Computed values

InGaB2As4 (P1), +0.75% biaxial strain in the (001) plane by DFT-PBEsol → energy relative to the unstrained cell 0.967 meV/atom, mean in-plane stress, positive in tension 1.105 GPa
cubic PbSrGe₂O₆ (Fm3̄m, #225), uniaxial [111] strain of -1.5% by DFT-PBEsol → energy relative to the unstrained cell 2.876 meV/atom, uniaxial stress, positive in tension -5.324 GPa
orthorhombic ZrTe₅ (Cmcm, #63), -2% equibiaxial strain in (001) by r²SCAN+D3(BJ) → energy relative to the unstrained cell 5.093 meV/atom, mean in-plane stress, positive in tension -1.158 GPa
tetragonal ZnFe₂RuC (P4/mmm, #123), uniaxial [001] strain of +1.2% by MACE-MPA-0 (machine-learned potential) → energy relative to the unstrained cell 1.740 meV/atom, uniaxial stress, positive in tension 3.929 GPa
monoclinic Mo₃WTa (Cm, #8), under biaxial strain of -3.6% in the (001) plane, other dimensions fixed by EAM (force field) → energy relative to the unstrained cell 85.50 meV/atom, mean in-plane stress, positive in tension -25.45 GPa
orthorhombic Ge₇C (Pmm2, #25), +1% equibiaxial strain in (010) by PET-OMat-S (machine-learned potential) → energy relative to the unstrained cell 2.028 meV/atom, mean in-plane stress, positive in tension 1.560 GPa
orthorhombic W₂NbTa (Pmmm, #47), under biaxial strain of +3% in the (001) plane, other dimensions fixed by SevenNet-0 (machine-learned potential) → energy relative to the unstrained cell 44.81 meV/atom, mean in-plane stress, positive in tension 12.95 GPa
monoclinic Cu₄PbSrO₆ (C2/m, #12), -4.5% axial strain along [100] at fixed cross-section by DFT (r2SCAN) → energy relative to the unstrained cell 27.95 meV/atom, uniaxial stress, positive in tension -15.49 GPa
tetragonal HfCdF₆ (P4/mmm, #123), -2.25% equibiaxial strain in (001) by DFT (LDA) → energy relative to the unstrained cell 17.25 meV/atom, mean in-plane stress, positive in tension -6.863 GPa
monoclinic Mg₂Sr₃P₄ (C2/m, #12), +1% equibiaxial strain in (100) by vdW-DF2 → energy relative to the unstrained cell 1.525 meV/atom, mean in-plane stress, positive in tension 0.967 GPa
tetragonal WO₃ (P4̄2₁m, #113), +1.5% shear deformation between [110] and [001] by DFT (r2SCAN) → energy relative to the unstrained cell 0.617 meV/atom, shear stress 0.950 GPa
Cs2NbI6 (Fm-3m), -2.4% biaxial strain in the (110) plane by PET-OMAD-S (machine-learned potential) → energy relative to the unstrained cell 4.145 meV/atom, mean in-plane stress, positive in tension -0.690 GPa
rhombohedral Ga₅In₂PSb₆ (R3m, #160), uniaxial [0001] strain of +3.6% by CHGNet 0.3.0+D3(BJ) (machine-learned potential) (remark: doubtful: it relaxed to a cell whose proportions differ from the given one's by over 8%) → energy relative to the unstrained cell 3.494 meV/atom, uniaxial stress, positive in tension 1.003 GPa
rhombohedral Al₆N₅As (R3, #146), -1% equibiaxial strain in (0001) by SevenNet-l3i5 (machine-learned potential) → energy relative to the unstrained cell 2.641 meV/atom, mean in-plane stress, positive in tension -3.528 GPa
orthorhombic BiTaLi₆O₈ (Fmm2, #42), uniaxial [010] strain of -1% by r²SCAN+SOC → energy relative to the unstrained cell 0.435 meV/atom, uniaxial stress, positive in tension -1.465 GPa
monoclinic AlSc₃N₄ (P2/m, #10), +0.75% equibiaxial strain in (100) by DFT-PBEsol → energy relative to the unstrained cell 1.616 meV/atom, mean in-plane stress, positive in tension 3.456 GPa
tetragonal InNiMg₅ (P4/mmm, #123), -1.5% equibiaxial strain in (001) by DFT (r2SCAN) (remark: doubtful) → energy relative to the unstrained cell 1.713 meV/atom
tetragonal AlInP₂ (P4̄m2, #115), uniaxial [001] strain of +2% by DFT (r2SCAN) → energy relative to the unstrained cell 2.161 meV/atom, uniaxial stress, positive in tension 1.554 GPa
rhombohedral Al₄PtRu₃ (R3̄m, #166), +0.75% equibiaxial strain in (0001) by PET-OMat-S (machine-learned potential) → energy relative to the unstrained cell 1.807 meV/atom, mean in-plane stress, positive in tension 2.813 GPa
monoclinic AuCuNiSr (Pm, #6), +0.5% equibiaxial strain in (100) by PET-OMat-S (machine-learned potential) → energy relative to the unstrained cell 0.300 meV/atom, mean in-plane stress, positive in tension 0.459 GPa
rhombohedral GaNb₄C₂ (R3̄m, #166), +2% axial strain along [112̄0] at fixed cross-section by PET-MAD-S 1.6 (machine-learned potential) → energy relative to the unstrained cell 5.431 meV/atom, uniaxial stress, positive in tension 5.975 GPa
D024 Pt₃Ti (P6₃/mmc, #194), -1% equibiaxial strain in (0001) by DFT-PBEsol → energy relative to the unstrained cell 5.050 meV/atom, mean in-plane stress, positive in tension -5.182 GPa
ScTe (P63/mmc), -1% biaxial strain in the (0001) plane by MACE-MPA-0 (machine-learned potential) → energy relative to the unstrained cell 0.937 meV/atom, mean in-plane stress, positive in tension -0.589 GPa
tetragonal NiK₃O₂ (P4₂/mnm, #136), -3% equibiaxial strain in (110) by PET-OMat-S (machine-learned potential) → energy relative to the unstrained cell 8.569 meV/atom, mean in-plane stress, positive in tension -2.207 GPa
tetragonal AlAgGeO₄ (I4̄, #82), -1.2% equibiaxial strain in (001) by CHGNet 0.3.0 (machine-learned potential) → energy relative to the unstrained cell 0.744 meV/atom, mean in-plane stress, positive in tension -0.700 GPa
monoclinic Sn₄CuAuPd₄ (Pm, #6), uniaxial [010] strain of +3.6% by hybrid DFT (HSE06) (remark: doubtful) → energy relative to the unstrained cell 7.747 meV/atom
orthorhombic AlHg₂CuTe₄ (Pmn2₁, #31), uniaxial [100] strain of -3% by DFT (LDA) → energy relative to the unstrained cell 4.737 meV/atom, uniaxial stress, positive in tension -1.671 GPa
In4BNP4 (R3m), -3.6% uniaxial strain along [0001], other dimensions held by DFT (r2SCAN) → energy relative to the unstrained cell 17.08 meV/atom, uniaxial stress, positive in tension -7.334 GPa
tetragonal Pt₄W (I4/m, #87), +1.2% equibiaxial strain in (110) by PET-OMAD-S (machine-learned potential) → energy relative to the unstrained cell 4.810 meV/atom, mean in-plane stress, positive in tension 4.269 GPa
orthorhombic Ti₅C₄N (Immm, #71), under biaxial strain of +2.25% in the (010) plane, other dimensions fixed by MACE-MPA-0 (machine-learned potential) → energy relative to the unstrained cell 21.12 meV/atom, mean in-plane stress, positive in tension 13.94 GPa
beta-InSe, +2% axial strain along [0001] at fixed cross-section by DFT (LDA) → energy relative to the unstrained cell 1.573 meV/atom, uniaxial stress, positive in tension 0.810 GPa
CdSnAs2 (Ama2), +1.5% biaxial strain in the (001) plane, other dimensions held by PET-MAD-S 1.6 (machine-learned potential) → energy relative to the unstrained cell 4.521 meV/atom, mean in-plane stress, positive in tension 1.644 GPa